Within r²SCAN, the (100) Bi2La5Sn2 surface (Cmce) is found to have a work function of 3.7 eV.

Within AMSET without the carriers' screening of phonons (r²SCAN's bands fitted to HSE06's, with spin-orbit coupling), AgAlHg2Te4 (I-42m) is found to have a ratio of POP to total scattering rate for holes in the pristine crystal at T = 300 K of 96 %, an AMSET p-type PF_best/PF_worst at 300 K and the optimal doping for the best axis of 1.0, a p-type PF_max (AMSET, best axis, 300 K) of 7.0 μW/(cm K²), an AMSET electrical conductivity at 300 K for a hole concentration of 10¹⁹ cm⁻³ of 52 S/cm and a hole mobility at p = 10¹⁹ cm⁻³ and 300 K (AMSET) of 33 cm²/Vs.